Computed values

intermetallic Ta2MoHg (#225) was studied in LDA, where its softest optical mode frequency at q = 0 (negative if unstable) equals 117.5 cm⁻¹.
Within PBE, Ge5SiN8 (#216) (remark: without LO-TO splitting) is found to have a highest phonon wavenumber at q = 0 (without LO–TO splitting) of 826 cm⁻¹.